Computed values

the reaction CH3OH* + I* → CH3O* + HI* on Mo(321) by rev-vdW-DF2 (remark: this method missed its lab check) → E_act vs. separately adsorbed reactants 0.88 eV
the reaction cyclo[C(C(CH)(CH3))CHCHC(CH2)CHCH]* + O* → cyclo[C(C(C)(CH3))CHCHC(CH2)CHCH]* + OH* on Ru(0001) by RPBE//rev-vdW-DF2 → E_act vs. separately adsorbed reactants 1.35 eV